First-principles data

- BeSiN2 [P-4m2]: PBE ΔEf -1.2 eV atom⁻¹
- AlV2O4 [Fd-3m]: r2SCAN ΔEf -2.8 eV atom⁻¹